With RPBE, we obtain for the (112) surface of SmAuSb2 in P4/nmm a barrier to splitting adsorbed NH3 in RPBE of 1.53 eV, a barrier to splitting gaseous NH3 in RPBE of 0.75 eV, an energy of NH3's fragments side by side in RPBE of 0.25 eV, a transition-state energy for splitting NH3 in RPBE of 0.75 eV and an adsorption energy of whole NH3 in RPBE of -0.78 eV.
Calculations on the (0001) surface plane of terbium copper telluride Tb$_{2}$Cu$_{2}$Te in P$\bar{6}$m2 with RPBE yield a barrier to splitting adsorbed NH3 in RPBE of 1.26 eV, a barrier to splitting gaseous NH3 in RPBE of 0.46 eV, an energy of NH3's fragments side by side in RPBE of -1.04 eV, a transition-state energy for splitting NH3 in RPBE of 0.46 eV and an adsorption energy of whole NH3 in RPBE of -0.80 eV.
Calculations on the (001) surface of TmZrSb in I4/mmm with RPBE yield a barrier to splitting adsorbed NH3 in RPBE of 1.20 eV, a barrier to splitting gaseous NH3 in RPBE of 0.54 eV, an energy of NH3's fragments side by side in RPBE of -0.64 eV, a transition-state energy for splitting NH3 in RPBE of 0.54 eV and an adsorption energy of whole NH3 in RPBE of -0.66 eV.